According to rev-vdW-DF2, H2 adsorbed on Mo(110) precovered with 6.2 I per nm² (1.12 nm² cell) has a shortest bond from adsorbate H to surface Mo of 1.91 Å and a H-H bond length within the adsorbate of 0.86 Å.